Simulation summary

At the DFT (r2SCAN) level, ZnAlAsS(11-20) [#160] (terminated by ZnAlAsS over ZnAlAsS) shows an isotropic surface stress f (tensile positive) of 0.4 N/m. At the DFT (r2SCAN) level, YRuB2(001) [#62] (terminated by Ru over Y) shows an isotropic surface stress f (tensile positive) of 1.7 N/m. At the DFT (r2SCAN) level, PrAuIn(10-10) [#189] (terminated by Pr over Au) shows an isotropic surface stress f (tensile positive) of 0.9 N/m. At the DFT (r2SCAN) level, the (001) surface of MnCo3Ga2 [Cmmm] (ending in half a plane of Co over MnGa2) shows an isotropic surface stress f (tensile positive) of 1.5 N/m. At the DFT (r2SCAN) level, Rh2CoSn(101) [#139] (terminated by a half layer of Sn over Rh) shows an isotropic surface stress f (tensile positive) of 2.8 N/m. According to DFT (r2SCAN), Ti2PdC(10-10) [#194] (terminated by Pd (out of Ti2Pd) over 2 Ti (out of Ti2Pd) and 2 C) has an isotropic surface stress f (tensile positive) of 1.7 N/m. At the DFT (r2SCAN) level, ScCoSi2(010) [#63] (terminated by Sc over 2 Si) shows an isotropic surface stress f (tensile positive) of 1.9 N/m. At the DFT (r2SCAN) level, Nb3Al2C(100) [#213] (terminated by Nb over Al) shows an isotropic surface stress f (tensile positive) of 1.9 N/m.